Calculated properties

[LDA] BaAu2 (space group P6/mmm): lowest zone-centre optic mode frequency (negative when imaginary) = 51.92 1/cm
[HISS+SOC] hexagonal NbCu2 (space group P6/mmm), constrained to the NbAu2 lattice: density of states N(E) averaged over approximately EF ± 0.2 eV = 0.244 states/eV per atom, avg. Fermi velocity vF = 5.337 10⁵ m/s
[PBEsol] cubic V3CrRu4 (space group Im-3m) (remark: without LO-TO splitting): highest phonon wavenumber at q = 0 (without LO–TO splitting) = 270 1/cm
[r2SCAN] fluorite-type cobalt disilicide (space group Fm-3m), under biaxial strain of +1% in the (110) plane: ρ(300 K) = 9.4 μΩ·cm; vs experiment: unstrained CoSi2 (Fm-3m): resistivity 15 μΩ cm (single crystal, 298 K, high residual resistivity from defects)